Compound; Symmetry; Case; experimental value; Method; Remark; Defect formation energy [eV]
ordered GeS0.2Te0.8; No. 8; neutral V_Ge (site 2 of 5), 30-site supercell, all Δμ = 0 relative to the elemental phases; -; PET-OMAD-S (machine-learned potential); -; 0.2
Pb2ZrTiO6; No. 107; neutral V_O (next to 1 Ti), 30-site supercell, all Δμ = 0 relative to the elemental phases; -; DFT-r2SCAN; doubtful: it includes the strain energy of another functional's geometry; 5.5
TaMoC2; P-6m2; neutral H interstitial, 36-atom cell, from the pure elements; -; PET-OMat-S (machine-learned potential); -; 0.0
Se5S; C2; neutral Se vacancy (site 3 of 3), 36-atom cell, Se-rich; -; revPBE+D3(BJ); doubtful: it includes the strain energy of another functional's geometry; 1.5
YScSiO5; No. 5; neutral V_O (site 9 of 10), 32-site supercell, all Δμ = 0 relative to the elemental phases; -; r²SCAN+rVV10; doubtful: it includes the strain energy of another functional's geometry; 6.3
rhombohedral Sb; R-3m; neutral Sb vacancy, 32-atom cell, from the pure elements; Sb (rhombohedral, R-3m): vacancy formation energy = 1.4 eV; DFT-PBE; -; 1.4
Ag2O3; No. 43; neutral V_Ag, Ag-rich case, periodic cell with 30 atoms; -; PET-OMat-S (machine-learned potential); -; 3.6
SnGe3; P-4m2; neutral Ge-on-Sn antisite, 32-atom cell, Sn-rich; -; PET-OMat-S (machine-learned potential); -; -0.1
ordered WS0.5Se1.5; No. 156; neutral S_i, 24-site supercell, all Δμ = 0 relative to the elemental phases; -; PET-OMat-S (machine-learned potential); doubtful: it includes the strain energy of another functional's geometry; 3.7
MgBe3O4; No. 8; neutral V_Be (site 1 of 3), 32-site supercell, all Δμ = 0 relative to the elemental phases; -; DFT-PBE; doubtful; 7.9
ordered Ge0.5Si2.5N4; No. 166; neutral V_Si (4-fold site), 28-site supercell, all Δμ = 0 relative to the elemental phases; -; DFT-r2SCAN; doubtful: it includes the strain energy of another functional's geometry; 10.3
ordered Sc0.5Al0.5N; No. 12; neutral V_Al (site 2 of 2), 24-site supercell, all Δμ = 0 relative to the elemental phases; -; DFT-PBEsol; -; 7.7
CrVS4; P-6m2; neutral S vacancy (next to 3 V), 24-atom cell, from the pure elements; -; SevenNet-l3i5 (machine-learned potential); doubtful: it includes the strain energy of another functional's geometry; 1.3
FeB-type TiSi; Pnma; neutral Si vacancy, 32-atom cell, Si-rich; -; DFT-r2SCAN; -; 2.9
TaSiC2; R3m; neutral C-on-Si antisite, 28-atom cell, from the pure elements; -; optB88-vdW; doubtful: it includes the strain energy of another functional's geometry; 4.2
Zr2TaC2N; No. 139; neutral H_i, 30-site supercell, all Δμ = 0 relative to the elemental phases; -; PET-OMat-S (machine-learned potential); -; 1.2
MnBi2Se2Te2; R-3m; neutral Mn-on-Te antisite, 28-atom cell, from the pure elements; -; DFT (LDA); doubtful: it includes the strain energy of another functional's geometry; 2.9
In3GaTeSe3; No. 156; neutral In_Ga, 32-site supercell, all Δμ = 0 relative to the elemental phases; -; r²SCAN+D4; -; 0.1
W2MoSi6; No. 21; neutral W_Si (next to 3 Mo, 5 Si and 2 W), 36-site supercell, all Δμ = 0 relative to the elemental phases; -; DFT-r2SCAN; -; 3.3
In2Ga2SbAs3; R3m; neutral As-on-In antisite (next to 3 As and 1 Sb), 32-atom cell, from the pure elements; -; PET-MAD-S 1.6 (machine-learned potential); -; 1.7
ordered Cd0.75Zn0.25S; No. 215; neutral V_S, 32-site supercell, all Δμ = 0 relative to the elemental phases; -; PBE+D3(BJ); doubtful: it includes the strain energy of another functional's geometry; 2.5
Li6Cl5Br; No. 10; neutral V_Li (site 4 of 4), 24-site supercell, all Δμ = 0 relative to the elemental phases; -; SevenNet-l3i5 (machine-learned potential); -; 3.9
BaFe2Al9; No. 191; neutral V_Fe, 24-site supercell, all Δμ = 0 relative to the elemental phases; -; MS2; doubtful: it includes the strain energy of another functional's geometry; 1.2
C14 Be2Mo; No. 194; neutral Mo_Be (site 1 of 2), Be-rich case, periodic cell with 36 atoms; -; DFT-r2SCAN; doubtful: it includes the strain energy of another functional's geometry; 3.8